Simulation summary

[diffusion Monte Carlo on cohesion (with LDA's fixed nodes, against r2SCAN+rVV10)] Be4As2Te [I-4m2]: ΔE_coh (DMC − DFT) = -0.34 eV/atom
[diffusion Monte Carlo on cohesion (with LDA's fixed nodes, against r2SCAN)] Be2MgAs2 [P-3m1]: ΔE_coh (DMC − DFT) = -0.21 eV/atom
[diffusion Monte Carlo on cohesion (with LDA's fixed nodes, against r2SCAN)] AlAsO4 [I41md]: ΔE_coh (DMC − DFT) = 0.00 eV/atom
[diffusion Monte Carlo on cohesion (with LDA's fixed nodes, against r2SCAN)] Y2SeS2 [Immm]: ΔE_coh (DMC − DFT) = 0.12 eV/atom
[diffusion Monte Carlo on cohesion (with LDA's fixed nodes, against r2SCAN+rVV10)] Be3N2 [Ia-3]: ΔE_coh (DMC − DFT) = -0.35 eV/atom
[diffusion Monte Carlo on cohesion (with LDA's fixed nodes, against r2SCAN+rVV10)] hexagonal Na3Sb [P63/mmc]: ΔE_coh (DMC − DFT) = -0.06 eV/atom
[diffusion Monte Carlo on cohesion (with LDA's fixed nodes, against r2SCAN)] KBeSb [P-6m2]: ΔE_coh (DMC − DFT) = -0.13 eV/atom
[diffusion Monte Carlo on cohesion (with LDA's fixed nodes, against r2SCAN+rVV10)] C6H16NBr [P21]: ΔE_coh (DMC − DFT) = 0.01 eV/atom